Formula & Case & Method & Remark & Baseline mean ICOHP per surviving N–Ga back bond, prior to modification, surface N that goes on to bond 1 added H [eV] & Mean ICOHP per intact N–Ga back bond in the modified surface, surface N carrying 1 added H [eV] \\
\hline
OH/H$_{2}$O-terminated GaN(0001) (3:1, one ligand on every top Ga) after HF adsorption at 3.8 nm⁻² & 1.05 nm² supercell & r²SCAN+rVV10 & a rebuilt layer, which a real surface needn't reach; from a provisional projection; the polar slab has an unscreened field; the starting surface has a lower form & -5.71 & -5.68 \\